Crystal & Space group & System & Method & Remark & Minimum first-shell coordination distance d$_{min}$ of W [Å] & d$_{max}$ from W to its first coordination shell [Å] \\
\hline
tetragonal Fr$_{2}$WOCl$_{5}$ & I4mm & biaxially strained by +3% in the (001) plane & r2SCAN & doubtful: two programs disagree under PBEsol & 1.702 & 1.702 \\